Calculated properties

Al4PAs3 (Pmm2), -1.6% (001) biaxial strain; PBEsol; cell volume per atom 22 Å3/atom
rock-salt MgS (Fm-3m), -1% biaxial strain in the (001) plane; PBEsol; static ε_r 14 [lab value: unstrained MgS (rock salt, Fm-3m): static permittivity 11]